When tetragonal perovskite LiLaTi₂O₆ is calculated with PBE, the average volume per atom is 11.8 Å^3/atom. When CuAu-ordered Ga₀.₅Al₀.₅N [No. 115] is calculated with PET-OMAD-S (machine-learned potential), the average volume per atom is 10.9 Å^3/atom.